{"compound": "NaAlSSe", "space_group": "R3m", "method": "DFT-PBE", "calculated minimum direct energy gap [eV]": 1.083}